Calculated properties

Li3H3I2ClBr3 (space group Cm, No. 8), ε_biax = -0.5% in the (001) plane
functional: r2SCAN
maximum first-shell Br–neighbour separation r_max: 2.765 Å
ε_⊥ (normal to the (001) plane): 0.214 %